Simulation summary

Compound; Space group; Case; Method; Remark; Result
MgPd4Zn3; P4/mmm; -; PBEsol; without LO-TO splitting; top zone-centre optical mode 299 cm^-1
LaCo2GeSb; P4/nmm, no. 129; -; PBEsol; -; volume per atom 18 Å3/atom
CuAlSSe; Pc, no. 7; P1 ordering, 50% unlike pairs; AM05; -; average electron effective mass 0.18 m₀
Mg2Ti3GaO8; R-3m, no. 166; -; optPBE-vdW; -; magnetization M 0.2 Bohr magnetons per atom
MnAu3Cu; C2/c, no. 15; -; SevenNet-0 (machine-learned potential); doubtful: it relaxed to a cell whose proportions differ from the given one's by over 8%; volume per atom 16 Å3/atom
BeSe2; Pnnm, no. 58; -; HSE06; -; volume per atom 17 Å3/atom
Ag3AuHg2O8; P-1, no. 2; under uniaxial strain of -1% in the [100] direction; PBEsol; -; average electron effective mass 1.20 m₀
LaY3Co2In2; Cm; -1% biaxial strain in the (001) plane; r2SCAN; -; "average DOS within approximately ±0.2 eV of the Fermi level 0.651 states/eV per atom; energy difference ΔE with respect to the unstrained lattice 2.016 meV atom⁻¹; average in-plane normal stress (+ tensile, − compressive) -1.201 GPa"